We ran r²SCAN on S on O's site next to a vacancy of O in wurtzite ZnO (P63mc) (charge +2, atom: S with 4 Zn at 2.21 to 2.28 Å, part of the defect) and found that its net Bader charge on S in the ground state is -0.96 e.

We ran r2SCAN on r2SCAN+rVV10 geometries on an S atom (in CH3O3S, which has no bond to the surface; bonded to 3 O and C; accepting an H bond from O) of reacted MeSO3H (split into CH3O3S (with no bond to the surface) and H (on O)) on O-terminated TiN(111) (1 ML of O on the sites of the next N layer, with H on one third of the O atoms) (1.08 nm⁻² coverage) (remark: an idealized termination; other products may be lower) and found that its S Bader charge (ground state) is 3.22 e.

We ran r²SCAN on S on C's site at the extrinsic stacking fault on (111) in SiC (F-43m) (charge 0) (remark: the charge may not stay on the guest) and found that its QTAIM charge of S in the site adjacent to the fault plane is -1.66 e, its dNN(S), site closest to fault plane is 2.202 Å, its Bader charge of S far from the fault is -1.68 e, its dNN(S) far from the fault is 2.19 Å and its defect relaxation volume away from the fault, in the bulk-like region is 9.2 Å3.

When the (H_i–C_S) defect complex in molybdenite (molybdenum(IV) sulfide) (P63/mmc, #194) (2H polytype, at the measured lattice, charge -1, atom: S with 3 Mo at 2.40 Å and 1 C at 2.75 Å, 2.8 Å from the defect) is calculated with r²SCAN, the net Bader charge on S in the ground state is -0.63 e and the S Bader charge variation ΔQ with respect to the perfect lattice is 0.00 e.

We ran r2SCAN on r2SCAN+rVV10 geometries on an S atom (bonded to H and C, and to 2 Mo of the surface) of intact adsorbed PhSH on bare Mo(110) slab (0.89 nm⁻² coverage) (remark: at best metastable, as a reacted form is lower) and found that its S Bader charge (ground state) is -0.20 e, its S Bader charge (core-hole state, incl. hole charge) is -0.36 e and its screening electrons gained by the adsorbate with the core hole (Bader count, which overstates charge transfer) is 0.85.

When an S atom (bonded to 2 C) of intact adsorbed thiophene on bare α-Al2O3(0001) (coverage 0.73 per nm²) is calculated with r2SCAN on r2SCAN+rVV10 geometries, the S Bader charge (ground state) is 0.36 e, the S Bader charge (core-hole state, incl. hole charge) is 0.09 e and the screening electrons gained by the adsorbate with the core hole (Bader count, which overstates charge transfer) is 0.12.

When the (H_i–C_S) defect complex in 2H-tungsten disulphide (P63/mmc, #194) (polytype 2H, measured unit-cell dimensions, charge q = -1) is calculated with r²SCAN, the average net Bader charge of 4 sulfur atoms at a distance of 4.5 Å from the defect centre is -0.71 e.

When the (S_O–As_Si) defect complex in quartz (silicon dioxide) (P3221, #154) (charge +1, atom: S with 1 As at 2.10 Å and 1 Si at 2.14 Å, part of the defect) is calculated with r²SCAN, the net Bader charge on S in the ground state is -0.75 e.

We ran r2SCAN on r2SCAN+rVV10 geometries on an S atom (bonded to 3 Rh of the surface) of adsorbed atomic S on bare Rh(111) slab (1.01 nm⁻² coverage) and found that its S Bader charge (ground state) is -0.25 e, its S Bader charge (core-hole state, incl. hole charge) is -0.33 e and its screening electrons gained by the adsorbate with the core hole (Bader count, which overstates charge transfer) is 1.08.

We ran r²SCAN on S on Ru's site at the coherent twin boundary on (10-12) in Ru (P63/mmc) and found that its Bader charge of S on the tighter site in the fault plane is -0.60 e, its distance from S to its nearest atom, on the tighter site in the fault plane is 2.384 Å, its Bader charge of S far from the fault is -0.55 e, its dNN(S) far from the fault is 2.324 Å and its defect relaxation volume away from the fault, in the bulk-like region is 1.6 Å3.

When an S atom (in SH; bonded to H, and to Hf of the surface; accepting an H bond from O) of reacted H2S (split into SH (on Hf) and H (on O)) on pristine monoclinic HfO2(001) (0.95 nm⁻² coverage) is calculated with r2SCAN on r2SCAN+rVV10 geometries (remark: the surface is metastable, as it has a lower form; other products may be lower), the S Bader charge (ground state) is -0.54 e, the S Bader charge (core-hole state, incl. hole charge) is -0.33 e and the screening electrons gained by the adsorbate with the core hole (Bader count, which overstates charge transfer) is 0.28.

When an S atom (bonded to H and C, and to Ir of the surface) of intact adsorbed MeSH on bare Ir(111) slab (0.98 nm⁻² coverage) is calculated with r2SCAN on r2SCAN+rVV10 geometries, the S Bader charge (ground state) is 0.15 e, the S Bader charge (core-hole state, incl. hole charge) is -0.06 e and the screening electrons gained by the adsorbate with the core hole (Bader count, which overstates charge transfer) is 0.67.

We ran r²SCAN on the point defect S_i in cubic nickel monoaluminide (Pm-3m, #221) (another low-lying configuration, sulfur surrounded by 4 nickel and 2 aluminum atoms, 1.51 Å from the nearest aluminum position in the pristine host) and found that its Bader charge on S is -1.47 e and its V_Bader(S) is 15.9 Å3.

We ran r2SCAN on r2SCAN+rVV10 geometries on an S atom (in ClOS; bonded to O and Cl) of reacted SOCl2 (split into ClOS (on Si) and Cl (on Ge)) on Si0.5Ge0.5(100)-(2×1), with one H on each dimer atom (coverage 0.82 per nm²) (remark: one random arrangement of the alloy; other products may be lower) and found that its S Bader charge (ground state) is 0.82 e.

When S on O's site next to a vacancy of O in beta-Ga2O3 (C2/m) (charge 0, on the O site with 3 Ga at 1.84 to 1.94 Å, atom: S with 3 Ga at 2.23 to 2.27 Å and 4 O at 2.84 to 2.87 Å, part of the defect) is calculated with r²SCAN, the net Bader charge on S in the ground state is -0.97 e.

We ran r²SCAN on Si-site S at a (110) planar stacking fault (SF) in tetragonal tungsten silicide (I4/mmm, #139) (fault vector 1/4[1-11]) and found that its QTAIM charge of S in the site adjacent to the fault plane is -0.90 e, its dNN(S), site closest to fault plane is 2.507 Å, its Bader charge of S far from the fault is -0.89 e, its dNN(S) far from the fault is 2.58 Å and its defect relaxation volume away from the fault, in the bulk-like region is 1.3 Å3.

When an S atom (in F3S; bonded to 3 F, and to N of the surface) of reacted SF6 (split into F3S (on N) and 3 × F (on Al)) on clean (10-10)-oriented AlN surface (1.08 nm⁻² coverage) is calculated with r2SCAN on r2SCAN+rVV10 geometries (remark: other products may be lower), the S Bader charge (ground state) is 3.69 e.

We ran r²SCAN on interstitial S in CuAl2 (I4/mcm) (most stable site, S next to 4 Al) and found that its Bader charge on S is -1.82 e and its V_Bader(S) is 22.4 Å3.

When an S atom (bonded to H and C) of gaseous butanethiol (BuSH) (in the isolated-molecule limit) is calculated with r2SCAN on r2SCAN+rVV10 geometries, the S Bader charge (ground state) is 0.03 e and the S Bader charge (core-hole state, incl. hole charge) is 0.03 e.

When an S atom (bonded to H and C, and to Zr of the surface; donating an H bond to O) of intact adsorbed EtSH on hydroxylated monoclinic ZrO2(-111), with 4.5 bridging OH per nm² (coverage 0.75 per nm²) is calculated with r2SCAN on r2SCAN+rVV10 geometries (remark: at best metastable, as a reacted form is lower), the S Bader charge (ground state) is -0.13 e, the S Bader charge (core-hole state, incl. hole charge) is -0.12 e and the screening electrons gained by the adsorbate with the core hole (Bader count, which overstates charge transfer) is 0.18.